DFT results

We ran r2SCAN meta-GGA on YbPd2Pb (space group Fm-3m) (remark: the magnetic order is undecided) and found that its maximum local magnetic moment is 0.38 μ_B, its μ0M is 0.00 T and its absolute DOS spin polarization at EF is 0.00 %.
When BaMnFeF7 (space group P21/c) is calculated with r2SCAN+U, the maximum local magnetic moment is 4.20 μ_B, the μ0M is 0.00 T and the E(lowest non-FM order) − E(FM) is -54 meV per magnetic atom.
We ran r2SCAN+U on Ni3MnO6 (space group R3) and found that its maximum local magnetic moment is 2.54 μ_B, its μ0M is 0.13 T and its E(lowest non-FM order) − E(FM) is -28 meV per magnetic atom.
We ran r2SCAN meta-GGA on CsBiO3 (space group Pm-3m) (remark: the magnetic order is undecided) and found that its maximum local magnetic moment is 0.07 μ_B, its μ0M is 0.03 T and its absolute DOS spin polarization at EF is 74 %.